Formula & Symmetry & System & Theory & Remark & Result & experiment \\
\hline
Ga5InP5Sb & P3m1, no. 156 & neutral antisite P on the Ga sublattice (site 4 of 5), cell size N_atoms = 36 & HSE & - & total magnetic moment per cell 0.004 μ_B; highest spin magnetic moment among all atomic sites 0.001 μ_B & - \\
cristobalite-type GeO2 & P4_12_12, no. 92 & - & GGA-PBEsol & - & density 3.928 g cm⁻³; mean NN distance 1.770 Å; length of lattice vector a 4.954 Å; lattice parameter c 7.211 Å; average bond length from Ge to its 4 closest atoms 1.772 Å & a = 4.99, c = 7.06 Å (α-cristobalite type); GeO2 (α): density 6.239 g/cm³ \\
CsCl-type OsZr & - & (110) surface plane, 13.9 Å thick & WC & doubtful: it includes the strain energy of another functional's geometry & surface energy σ 2.6 J/m^2 & - \\
PtSn4 & C2/c & neutral Pt vacancy, 30-atom cell, Sn-rich & GGA-PBEsol & - & ΔE_f 0.5 eV & - \\
GaGe2SbTe5 & P3m1, no. 156 & - & r2SCAN+rVV10 & - & E_form -0.1 eV per atom & - \\
FeNi4Pd2Pt & P4mm, no. 99 & Ir at the Pt position, on 1 of 4 sublattice sites & GGA-PBEsol & - & ΔE_sub 0.7 eV & - \\
PtS4Se2Sn2 & - & P at the Se position in a sheet, on 1 of 6 sublattice sites & r²SCAN & doubtful: it includes the strain energy of another functional's geometry & ΔE_sub 1.3 eV & - \\
CaF8MgSr2 & I4/mmm, no. 139 & - & SevenNet-0 (machine-learned potential) & - & volume per atom 14 Å³/atom & - \\
KAlMo2O8 & P-3m1 & (10-10) surface, 4.9 Å film & GGA-PBEsol & - & E_vac − E_VBM 6.3 eV & - \\
Al3AuLa & I4mm, no. 107 & (100) surface plane, 4.4 Å thick & PET-OMAD-S (machine-learned potential) & - & surface energy σ 1.2 J/m^2 & - \\
InKSn & F-43m, no. 216 & neutral vacant Sn site, cell size N_atoms = 24 & GGA-PBE & - & mean density of states in a window of roughly ±0.4 eV centred on E_F 0.276 states/eV per atom & - \\
AgGdS2 & R3m, no. 160 & - & GGA-PBE & - & length of lattice vector a 4.422 Å; lattice parameter c 19.11 Å; density 5.069 g cm⁻³; mean NN distance 2.581 Å; minimum interatomic distance 2.544 Å & - \\